First-principles data

| crystal | symmetry | case | method | remark | result | experiment |
|---|---|---|---|---|---|---|
| Co5Pt6Si (0001) surface | P-3m1, #164 | - | DFT-r2SCAN | - | surface energy 1.31 J/m2 | - |
| HgAl2S4 | Fd-3m | - | r2SCAN+rVV10 | - | density 4.67 g/cm³; energy above competing phases -17 meV/atom; cohesive energy 3.92 eV/atom | density = 4.68 g/cm³ (spinel, metastable high-pressure phase, X-ray density) |
| MnSnSb2 | I-42d, #122 | - | r2SCAN+rVV10 | - | shear modulus 16 GPa; Young's modulus 43 GPa | - |
| NiSb2O4 | P42/mbc, #135 | neutral Ni vacancy | r2SCAN+U | - | change of the net moment by a vacancy 2 μB | - |
| Gd2IrTe | P21/m, #11 | - | r2SCAN+rVV10 | the magnetic order is undecided | largest atomic moment 7.11 μB; magnetisation 0.00 T; size of the spin polarisation at Fermi level 0.00 %; lead of parallel spins over the best other order -1 meV per magnetic atom | - |
| Ag23Hg(AsO4)7(SO4) | C2, #5 | - | DFT-r2SCAN | - | formation energy -0.75 eV/atom | - |
| Ag2CdGeTe4 | I-42m | - | r2SCAN+rVV10 | - | shear modulus 13 GPa; Young's modulus 37 GPa | - |
| CrVO4-type InPO4 | Cmcm | - | derived from HSE06, and from the study of self-trapping (r2SCAN, with the carrier's self-interaction removed), with any spin-orbit correction | - | calculated band gap, with any spin-orbit shift, less the depth of the self-trapped hole's level 2.47 eV | - |
| Cs4MgCl6 | R-3c | - | r2SCAN+rVV10 | - | formation energy -2.33 eV/atom | - |
| Nd2HfN3 | P-3m1 | - | DFT-r2SCAN | - | shear modulus 122 GPa; Young's modulus 300 GPa | - |
| ordered In2Te0.5Se2.5 | P1, #1 | - | DFT-r2SCAN | - | shear modulus 13 GPa; Young's modulus 32 GPa | - |
| MgNiN | P42/mmc, #131 | - | DFT-r2SCAN | - | shear modulus 60 GPa; Young's modulus 157 GPa | - |
| Ac3SnS2 | Pmma, #51 | - | DFT-r2SCAN | - | formation energy -1.79 eV/atom | - |
| V7Te | Fd-3m | - | DFT-r2SCAN | the magnetic order is undecided | largest atomic moment 0.61 μB; magnetisation 0.08 T; size of the spin polarisation at Fermi level 25 % | - |
| gallium monoxide | Pbca, #61 | - | rev-vdW-DF2 | - | calculated least direct gap 1.65 eV | - |
| Na2IrN | Cmcm | - | r2SCANh | - | net magnetic moment 0.00 μB/atom | - |